DFT results

## Ta2N (P-31m), (11-20) surface, 10.5 Å film
r²SCAN results
WF: 3.9 eV

## Pr₂BiO₂ (#139), (101) slab, 3.8 Å film
r²SCAN results
WF: 3.4 eV